Calculated properties

Compound & Space group & Case & Functional & Remark & Result & lab value \\
\hline
MgAgPdAl2 intermetallic & P-1, #2 & - & rSCAN & - & density of states within about 0.4 eV of the Fermi level 0.253 states/eV per atom & - \\
CaY2HfAs4 (calcium yttrium hafnium arsenide) & P2/m, #10 & Bi incorporated on the Ca sublattice (Bi_Ca), 1 in 4 & r2SCAN+SOC & - & density of states within about 0.4 eV of the Fermi level 0.130 states/eV per atom & - \\
BaPdBiSb (barium palladium bismuth antimonide) & P21/m, #11 & - & r2SCAN & - & density of states within about 0.4 eV of the Fermi level 0.382 states/eV per atom & - \\
LaFeCoB2 & I-4m2 & - & r2SCAN & doubtful: the average over energy may be far from the value at the Fermi level itself, and can even change the other way & density of states within about 0.4 eV of the Fermi level 0.547 states/eV per atom & - \\
Hf3ZrC2S2 & P3m1, #156 & Nb incorporated on the Zr sublattice (Nb_Zr), 1 in 4 & PBEsol & - & density of states within about 0.4 eV of the Fermi level 0.247 states/eV per atom & - \\
Hf3Co2Ni4Si6 (hafnium cobalt nickel silicide) & C2/m, #12 & neutral Si-site vacancy (V_Si) (site 3 of 3), 45-atom cell & PBEsol & - & density of states within about 0.4 eV of the Fermi level 0.657 states/eV per atom; net spin moment of the cell 0.000 μB; largest spin moment on one atom 0.000 μB & - \\
V3Te2 (vanadium telluride) & I4/mmm, #139 & neutral Te-site vacancy (v_Te), 25-atom cell & LDA & - & density of states within about 0.4 eV of the Fermi level 0.790 states/eV per atom & - \\
Ca2Pt3NiGe4 (calcium platinum nickel germanide) & P-4m2, #115 & - & HSE06 & - & density of states within about 0.4 eV of the Fermi level 0.372 states/eV per atom & - \\
Sc3PdGaSn & I4/mmm & - & rev-vdW-DF2 & - & density of states within about 0.4 eV of the Fermi level 0.808 states/eV per atom & - \\
Cr5Te4Se4 & C2/m & I substituting for Te, 1 in 8 & HSE06 & - & density of states within about 0.4 eV of the Fermi level 0.191 states/eV per atom; spin polarisation near the Fermi level 48.11 %; net spin moment of the cell 29.31 μB; largest spin moment on one atom 3.384 μB & - \\
Sc3Cu2Ga9 intermetallic & Immm, #71 & - & HISS & - & density of states within about 0.4 eV of the Fermi level 0.271 states/eV per atom & - \\
TiPo & P63/mmc & Mn substituting for Ti, 1 in 18 & PBEsol & - & density of states within about 0.4 eV of the Fermi level 0.988 states/eV per atom; spin polarisation near the Fermi level 0.37 %; net spin moment of the cell 3.37 μB; largest spin moment on one atom 3.590 μB & - \\
TiMo3S5Se3 & P3m1, #156 & Te incorporated on the Se sublattice (Te_Se) (site 3 of 3), 1 in 9 & rev-vdW-DF2 & - & density of states within about 0.4 eV of the Fermi level 0.171 states/eV per atom & - \\
HfZrVS6 (hafnium zirconium vanadium sulfide) & R3, #146 & neutral vanadium-site vacancy (v_V), 36-atom cell & r2SCAN & - & density of states within about 0.4 eV of the Fermi level 0.304 states/eV per atom; spin polarisation near the Fermi level -11.50 %; net spin moment of the cell 0.679 μB; largest spin moment on one atom 0.206 μB & - \\
GeSi7C7Sn & R3m, #160 & As incorporated on the C sublattice (As_C) (site 4 of 7), 14.3% As & rMS-RPBEl & - & density of states within about 0.4 eV of the Fermi level 0.163 states/eV per atom & - \\
RhPO5 & C2/c, #15 & neutral O-site vacancy (V_O) (site 1 of 3), 28-atom cell & r2SCAN & - & density of states within about 0.4 eV of the Fermi level 0.350 states/eV per atom; spin polarisation near the Fermi level -40.14 %; net spin moment of the cell 3.992 μB; largest spin moment on one atom 0.689 μB & - \\
L12 FePd3 & - & - & LDA & - & density of states within about 0.4 eV of the Fermi level 1.173 states/eV per atom; spin polarisation near the Fermi level -51.91 %; largest spin moment on one atom 3.177 μB & ordered moment 3.1 μB (ordered, for Fe) \\
BaNb7O9 & P4/mmm & Zn substituting for Nb (site 3 of 3), 1 in 14 & rev-vdW-DF2 & - & density of states within about 0.4 eV of the Fermi level 0.317 states/eV per atom & - \\
MoN (molybdenum nitride) & P31c, #159 & Hf incorporated on the Mo sublattice (Hf_Mo) (site 1 of 2), 1 in 24 & PBEsol & - & density of states within about 0.4 eV of the Fermi level 0.416 states/eV per atom & - \\
Ti3Rh intermetallic & Cmcm, #63 & - & HSE06 & - & density of states within about 0.4 eV of the Fermi level 0.525 states/eV per atom & - \\
HfTa2Nb3C6 (hafnium tantalum niobium carbide) & P3m1, #156 & neutral Ta-site vacancy (V_Ta) (site 2 of 2), 48-atom cell & r2SCAN & - & density of states within about 0.4 eV of the Fermi level 0.290 states/eV per atom & - \\
Sr3Ti2O6 & I4/mmm & N substituting for O (next to 1 Ti), 3.33% N & HSE06 & - & density of states within about 0.4 eV of the Fermi level 0.137 states/eV per atom & - \\
MnAuZn6 & P4/mmm & Pd substituting for Au, 1 in 4 & SOGGA & - & density of states within about 0.4 eV of the Fermi level 0.342 states/eV per atom; spin polarisation near the Fermi level -20.79 %; net spin moment of the cell 12.94 μB; largest spin moment on one atom 3.142 μB & - \\
Ca2MgCu3As4 (calcium magnesium copper arsenide) & C222, #21 & Ag incorporated on the Cu sublattice (Ag_Cu) (4-fold site), 1 in 9 & LDA & - & density of states within about 0.4 eV of the Fermi level 0.148 states/eV per atom & - \\